Calculated properties

Task: estimate the r²SCAN+rVV10 result for amorphous Zn31Mg30In29Ga10 oxide (remark: a learned potential made the glass).
Answer: electronic dielectric constant 3.92 and static dielectric constant 13.0

Task: estimate the r²SCAN+rVV10 result for Hf-Zr-O-N glass (cation ratio Hf:Zr = 54:46, N/(N+O) = 0.5) (remark: a learned potential made the glass).
Answer: electronic dielectric constant 6.40 and static dielectric constant 30.5

Task: estimate the r²SCAN+rVV10 result for Si-Al-O-N glass (cation ratio Si:Al = 59:41, N/(N+O) = 0.59) (remark: a learned potential made the glass).
Answer: electronic dielectric constant 3.51 and static dielectric constant 8.71

Task: estimate the r²SCAN+rVV10 result for ZnInSiOx glass (Zn:In:Si = 52:29:19) (remark: a learned potential made the glass).
Answer: electronic dielectric constant 3.77 and static dielectric constant 12.3

Q: What does r²SCAN+rVV10 give for La-Al-Hf-O-N glass (cation ratio La:Al:Hf = 47:28:25, N/(N+O) = 0.44) (remark: a learned potential made the glass)?
A: The electronic dielectric constant is 5.08 and the static dielectric constant is 23.4.

Task: estimate the r²SCAN+rVV10 result for B-Si-O-N glass (cation ratio B:Si = 53:47, N/(N+O) = 0.45) (remark: a learned potential made the glass).
Answer: electronic dielectric constant 2.78 and static dielectric constant 4.84

Q: What does r²SCAN+rVV10 give for Si-Mg-O-N glass (cation ratio Si:Mg = 92:8, N/(N+O) = 0.17) (remark: a learned potential made the glass)?
A: The electronic dielectric constant is 2.49 and the static dielectric constant is 4.91.

Q: What does r²SCAN+rVV10 give for Al-Mg-Y-O-N glass (cation ratio Al:Mg:Y = 51:29:20, N/(N+O) = 0.11) (remark: a learned potential made the glass)?
A: The electronic dielectric constant is 3.23 and the static dielectric constant is 11.9.

Q: What does r²SCAN+rVV10 give for Si0.554C0.446:H glass (35 at.% H, mass density 2.078 g cm⁻³) (remark: a learned potential made the glass)?
A: The electronic dielectric constant is 5.01 and the static dielectric constant is 7.45.

Task: estimate the r²SCAN+rVV10 result for SiN glass (atomic ratio Si:N = 48:52, mass density 2.982 g cm⁻³) (remark: a learned potential made the glass).
Answer: electronic dielectric constant 5.49 and static dielectric constant 10.2

Q: What does r²SCAN+rVV10 give for InSiAlZnOx glass (In:Si:Al:Zn = 55:25:13:7) (remark: a learned potential made the glass)?
A: The electronic dielectric constant is 3.49 and the static dielectric constant is 11.1.

Q: What does r²SCAN+rVV10 give for amorphous As27Ge19Te40Se14 (remark: a learned potential made the glass)?
A: The electronic dielectric constant is 13.1 and the static dielectric constant is 18.9.

Task: estimate the r²SCAN+rVV10 result for LaHfSrOx glass (La:Hf:Sr = 44:28:28) (remark: a learned potential made the glass).
Answer: electronic dielectric constant 3.98 and static dielectric constant 21.3

Task: estimate the r²SCAN+rVV10 result for Ge–Se glass (16 at.% Ge and 84 at.% Se) (remark: a learned potential made the glass).
Answer: electronic dielectric constant 6.82 and static dielectric constant 8.67

Q: What does r²SCAN+rVV10 give for amorphous Hf66Si25Al9 oxide (remark: a learned potential made the glass)?
A: The electronic dielectric constant is 3.66 and the static dielectric constant is 14.1.

Task: estimate the r²SCAN+rVV10 result for SiO2-PbO glass (43.1 mol% SiO2, balance PbO) (remark: a learned potential made the glass).
Answer: electronic dielectric constant 3.72 and static dielectric constant 15.0

Q: What does r²SCAN+rVV10 give for GeAlLaOx glass (Ge:Al:La = 85:10:5) (remark: a learned potential made the glass)?
A: The electronic dielectric constant is 2.83 and the static dielectric constant is 7.20.

Q: What does r²SCAN+rVV10 give for amorphous Sn56Zn38Zr6 oxide (remark: a learned potential made the glass)?
A: The electronic dielectric constant is 4.31 and the static dielectric constant is 15.7.

Q: What does r²SCAN+rVV10 give for amorphous Hf74Mg19Al7 oxynitride with 48% N (remark: a learned potential made the glass)?
A: The electronic dielectric constant is 5.44 and the static dielectric constant is 21.9.

Task: estimate the r²SCAN+rVV10 result for SiAlYOx glass (Si:Al:Y = 36:35:29) (remark: a learned potential made the glass).
Answer: electronic dielectric constant 2.89 and static dielectric constant 9.28

Q: What does r²SCAN+rVV10 give for Ge–Te–S glass (40 at.% Ge, 43 at.% Te and 17 at.% S) (remark: a learned potential made the glass)?
A: The electronic dielectric constant is 16.6 and the static dielectric constant is 27.9.

Task: estimate the r²SCAN+rVV10 result for Si-Al-O-N glass (cation ratio Si:Al = 95:5, N/(N+O) = 0.5) (remark: a learned potential made the glass).
Answer: electronic dielectric constant 3.19 and static dielectric constant 6.77

Task: estimate the r²SCAN+rVV10 result for SiTe glass (atomic ratio Si:Te = 40:60) (remark: a learned potential made the glass).
Answer: electronic dielectric constant 9.08 and static dielectric constant 11.5

Task: estimate the r²SCAN+rVV10 result for Ga–Ge–Se glass (7 at.% Ga, 35 at.% Ge and 58 at.% Se) (remark: a learned potential made the glass).
Answer: electronic dielectric constant 8.22 and static dielectric constant 14.6

Q: What does r²SCAN+rVV10 give for hafnium silicon zirconium oxide glass (Si/(Hf+Si+Zr) = 0.26, Zr/(Hf+Si+Zr) = 0.07) (remark: a learned potential made the glass)?
A: The electronic dielectric constant is 3.74 and the static dielectric constant is 14.9.

Task: estimate the r²SCAN+rVV10 result for Ge–Sb–Te–Se glass (34 at.% Ge, 13 at.% Sb, 23 at.% Te and 30 at.% Se) (remark: a learned potential made the glass).
Answer: electronic dielectric constant 14.5 and static dielectric constant 32.0

Q: What does r²SCAN+rVV10 give for AlSiHfTaOx glass (Al:Si:Hf:Ta = 43:21:18:18) (remark: a learned potential made the glass)?
A: The electronic dielectric constant is 3.21 and the static dielectric constant is 10.2.

Q: What does r²SCAN+rVV10 give for Zr-Sr-O-N glass (cation ratio Zr:Sr = 53:47, N/(N+O) = 0.17) (remark: a learned potential made the glass)?
A: The electronic dielectric constant is 4.14 and the static dielectric constant is 17.3.

Task: estimate the r²SCAN+rVV10 result for Ge–Sb–Se glass (31 at.% Ge, 14 at.% Sb and 55 at.% Se) (remark: a learned potential made the glass).
Answer: electronic dielectric constant 11.3 and static dielectric constant 25.2

Q: What does r²SCAN+rVV10 give for SiAlPOx glass (Si:Al:P = 82:10:8) (remark: a learned potential made the glass)?
A: The electronic dielectric constant is 2.20 and the static dielectric constant is 4.09.

Task: estimate the r²SCAN+rVV10 result for amorphous Si61Ba26La13 oxynitride with 13% N (remark: a learned potential made the glass).
Answer: electronic dielectric constant 2.99 and static dielectric constant 11.2

Q: What does r²SCAN+rVV10 give for TiTaTeOx glass (Ti:Ta:Te = 23:22:55) (remark: a learned potential made the glass)?
A: The electronic dielectric constant is 4.71 and the static dielectric constant is 23.8.